Computed values

Formula  Symmetry  System  Functional  Result  experiment
Ga₄AlSb₅  Cm  P_{Sb} (site 1 of 5), 1 of 15 replaced  r2SCAN  lattice constant a 14.28 angstrom; b 4.317 angstrom; c-axis lattice parameter 10.55 angstrom; ⟨dNN⟩ (dopant site, 4-fold coordination) 2.427 angstrom; lattice volume change on a per-atom basis -2.352 %  -
HfWTi₂O₈  Cmm2  -  PBE  lattice constant a 6.658 angstrom; b 6.771 angstrom; c-axis lattice parameter 6.113 angstrom  -
PbZnS2  R3m  F substituting for S (3-fold site), 1 in 14  r2SCAN+rVV10  lattice constant a 3.805 angstrom; c-axis lattice parameter 22.37 angstrom; ⟨dNN⟩ (dopant site, 3-fold coordination) 2.225 angstrom; lattice volume change on a per-atom basis -1.400 %  -
Cd₈Se₃Te₅  Pm  -  r2SCAN  lattice constant a 7.838 angstrom; b 4.530 angstrom; c-axis lattice parameter 15.01 angstrom; conventional unit-cell parameter β 100.1 degrees  -
Zn3SSeTe  P3m1  -  PBEsol  lattice constant a 4.021 angstrom; c-axis lattice parameter 9.853 angstrom; density ρ 5.231 g/cm^3; mean nearest-neighbour distance 2.408 angstrom; closest atom–atom distance 2.324 angstrom  -
HfZrSnS₆  P3m1  -  PBE+D3(BJ)  lattice constant a 3.633 angstrom; c-axis lattice parameter 17.29 angstrom  -
Hf₅VC₂N₄  Cm  Ta_{Hf} (site 3 of 5), 1 of 15 replaced  PBEsol  lattice constant a 10.51 angstrom; b 3.179 angstrom; c-axis lattice parameter 8.912 angstrom; ⟨dNN⟩ (dopant site, 6-fold coordination) 2.215 angstrom; lattice volume change on a per-atom basis -0.368 %  -
zirconium silicon telluride  P4/nmm  -  r2SCAN+D3(BJ)  lattice constant a 3.664 angstrom; c-axis lattice parameter 9.985 angstrom; density ρ 6.118 g/cm^3; mean nearest-neighbour distance 2.775 angstrom; mean interlayer spacing ⟨d⟩ 9.986 angstrom  a = 3.69, c = 9.496 Å (tetragonal, single crystal), density = 6.309 g/cm³ (tetragonal, X-ray density from lattice parameters)
C49 titanium disilicide  Cmcm  Sb_{Si} (12-fold site), 25% Sb doping  r2SCAN  lattice constant a 3.626 angstrom; b 15.05 angstrom; c-axis lattice parameter 3.607 angstrom; ⟨dNN⟩ (dopant site, 12-fold coordination) 3.098 angstrom; lattice volume change on a per-atom basis 15.62 %  -
GeHfO₄  P6₃mc  Bi_{Ge}, 1 of 6 replaced  PBE  lattice constant a 6.069 angstrom; c-axis lattice parameter 10.02 angstrom; ⟨dNN⟩ (dopant site, 4-fold coordination) 2.096 angstrom; lattice volume change on a per-atom basis 3.756 %  -
SnGeSi2O8  Pm  -  PBEsol  lattice constant a 4.362 angstrom; b 2.870 angstrom; c-axis lattice parameter 8.893 angstrom  -
Mo₂Se₃Te  P3m1  -  PBE+D3(BJ)  lattice constant a 3.331 angstrom; c-axis lattice parameter 12.97 angstrom  -
Si₅C  Imm2  -  PBEsol  lattice constant a 3.537 angstrom; b 10.81 angstrom; c-axis lattice parameter 5.088 angstrom  -
NaZnAs  P4/nmm  -  r2SCAN  lattice constant a 4.145 angstrom; c-axis lattice parameter 7.044 angstrom  a = 4.176, c = 7.088 Å (C38)
NbPtS₄  -  2D sheet  PBE  lattice constant a 3.528 angstrom; b 6.036 angstrom; mean nearest-neighbour distance 2.435 angstrom; thickness between the outermost atoms 2.854 angstrom; mean interatomic distance between platinum and its 6 nearest neighbouring atoms 2.429 angstrom  -
InAlAsBi  P3m1  -  PBE  lattice constant a 4.455 angstrom; c-axis lattice parameter 7.303 angstrom  -
AgCuAl  Imm2  -  r2SCAN  lattice constant a 3.033 angstrom; b 3.216 angstrom; c-axis lattice parameter 8.806 angstrom; density ρ 7.669 g/cm^3; mean nearest-neighbour distance 2.595 angstrom; closest atom–atom distance 2.537 angstrom  -
wurtzite gallium monophosphide  P6₃mc  C_{P}, 1 of 18 replaced  PBEsol  lattice constant a 3.791 angstrom; c-axis lattice parameter 6.277 angstrom; ⟨dNN⟩ (dopant site, 4-fold coordination) 2.017 angstrom; lattice volume change on a per-atom basis -2.712 %  -
InGaTe₂  P6₃mc  -  PBE+D3(BJ)  lattice constant a 4.177 angstrom; c-axis lattice parameter 17.13 angstrom; density ρ 5.643 g/cm^3; mean nearest-neighbour distance 2.689 angstrom; mean interlayer spacing ⟨d⟩ 8.565 angstrom  -
GeSi₅C₅Sn  P3m1  Al_{Si} (site 1 of 5), 1 of 20 replaced  PBE  lattice constant a 3.266 angstrom; c-axis lattice parameter 16.80 angstrom; ⟨dNN⟩ (dopant site, 4-fold coordination) 2.030 angstrom; lattice volume change on a per-atom basis 0.692 %  -
Sn3S5Se  P3m1  -  PBE+D3(BJ)  lattice constant a 3.693 angstrom; c-axis lattice parameter 17.47 angstrom  -
BiRuO₃  R3c  -  PBE  lattice constant a 5.796 angstrom; c-axis lattice parameter 12.73 angstrom  -
disodium sulfate-V  -  N_{O}, 1 of 16 replaced  r2SCAN  lattice constant a 5.886 angstrom; b 9.780 angstrom; c-axis lattice parameter 12.29 angstrom; mean nearest-neighbor distance dNN of the dopant site 1.559 angstrom; lattice volume change on a per-atom basis 1.185 %  -
lithium metavanadate  R3̄  Pb_{Li}, 25% Pb doping  PBEsol  lattice constant a 4.951 angstrom; c-axis lattice parameter 15.48 angstrom; ⟨dNN⟩ (dopant site, 6-fold coordination) 2.485 angstrom; lattice volume change on a per-atom basis 13.96 %  -